Calculated properties

We ran r2SCAN on Ge2 In1 (P-3m1) and found that its volume is 24.6 Å³/atom.

We ran r2SCAN on Ba6 I14 Sr1 (R-3) and found that its formation energy is -2.05 eV/atom.

We ran r2SCAN+U on F3 Fe1 (P21/m) and found that its formation energy is -2.63 eV/atom. In experiments on F3 Fe1 (R-3c), the formation enthalpy is -1042 kJ/mol (298 K).

We ran HSE06 on As2 Ba1 Hg2 O8 (R-3) and found that its calculated least direct gap is 2.64 eV.

When CoAl2TiO6 (P63mc) is calculated with r2SCAN+U, the largest atomic moment is 2.58 μB, the magnetisation is 0.00 T and the lead of parallel spins over the best other order is -1 meV per magnetic atom.

When ZrSnW2N6 (P-3) is calculated with r2SCAN+rVV10, the density is 7.93 g/cm³, the energy above competing phases is 154 meV/atom and the cohesive energy is 6.11 eV/atom.

When Bi1 Li1 S2 (P-3m1) is calculated with r2SCAN+rVV10, the density is 5.39 g/cm³, the energy above competing phases is 50 meV/atom and the cohesive energy is 3.39 eV/atom.

When Bi1 O4 Sc1 (P2/c) is calculated with r2SCAN, the volume is 12.6 Å³/atom.

When Ga4 O8 V1 (C2/m) is calculated with r2SCAN+U, the bulk modulus is 175 GPa.

We ran DD-r2SCANH with spin-orbit coupling on Al1 O6 Sc1 Sr1 Ti1 (P21/c) and found that its excess of the least direct gap over the band gap by DD-r2SCANH is 0.06 eV.

When F2 Nb1 Te1 (P4/mmm) is calculated with r2SCAN+rVV10, the volume is 21.2 Å³/atom.

We ran r2SCAN on Ag1 S2 Sb1 (Fd-3m) and found that its magnetic moment is 0.00 μB/atom.